DFT results

Task: estimate the r2SCAN+rVV10 result for C$_{18}$H$_{12}$N$_{2}$S$_{2}$ (C2).
Answer: VB1–VB2 splitting 0.09 eV

Task: estimate the r²SCAN result for KNa$_{2}$RhF$_{6}$ (P2$_{1}$/c).
Answer: NN Rh–F separation 1.97 angstrom, NN Na–F separation 2.25 angstrom and NN K–F separation 2.43 angstrom

Task: estimate the HSE result for Cs2CuBrCl3 (I4mm).
Answer: computed lowest direct bandgap 1.83 eV

Q: What does r2SCAN shifted to the HSE06 gap give for CuTi$_{2}$O$_{2}$(PO$_{4}$)$_{2}$ (P2$_{1}$/c)?
A: The direct optical absorption onset E$_{onset}$ at 1 μm⁻¹ is 4.73 eV, the computed energy difference ΔE (absorption onset minus band gap) is 0.76 eV, the direct optical absorption onset E$_{onset}$ at 10 μm⁻¹ is 5.65 eV, the α$_{direct}$ at λ = 589 nm is 0.00 per μm and the ideal solar cell efficiency for a 0.5 μm thick absorber with direct absorption only is 0.0 %.

Q: What does r²SCAN give for Li$_{5}$SnAs$_{3}$ (C2/c)?
A: The centroid of the occupied As 4p PDOS (E$_{F}$ = 0) is -1.73 eV.

Q: What does r²SCAN give for Pd$_{5}$PtZn$_{4}$ (P4/mmm)?
A: The ΔE$_{f}$ is -0.50 eV per atom.

Q: What does r²SCAN give for Ca$_{2}$Au$_{5}$Zn$_{12}$ (R-3m)?
A: The abs. cross section per particle volume (small sphere in water, 400–700 nm) is 17 μm²/μm³ and the abs. cross section per particle volume (small sphere in water, 700–1350 nm) is 2.4 μm²/μm³.

Q: What does r²SCAN give for Cs3PmSb2O6 (P-3m1) (remark: 4f levels left out)?
A: The computed lowest direct bandgap is 3.27 eV, the bandgap calculated with spin–orbit coupling (SOC) is 3.22 eV and the computed min. direct gap (incl. SOC) is 3.22 eV.

Q: What does r2SCAN shifted to the HSE06 gap give for LaAuOTe (Cmme)?
A: The n$_{∞}$ is 2.87, the ion-clamped dielectric constant is 8.26, the index of refraction at 589 nm is 3.30, the long-wavelength refractive-index anisotropy is 0.117, the Δn(589 nm) is 0.279 and the direct optical absorption onset E$_{onset}$ at 1 μm⁻¹ is 2.19 eV.

Q: What does r²SCAN give for PdCu$_{5}$Ge$_{2}$ (Pbam)?
A: The ΔE$_{f}$ is -0.04 eV per atom.

Task: estimate the r²SCAN result for Rh$_{2}$Pt$_{4}$Cu$_{3}$ (C2/m).
Answer: Fermi-level density of states g(E$_{F}$) in the presence of SOC 1.11 per eV per atom and spin-orbit-corrected cohesive energy E$_{coh}$ 4.80 eV per atom

Task: estimate the r²SCAN result for Mn$_{3}$Ru (Cmcm).
Answer: worst-axis ρ$_{0λ}$ 15.6 ×10⁻¹⁶ Ω m² and spin polarization of the current -5 %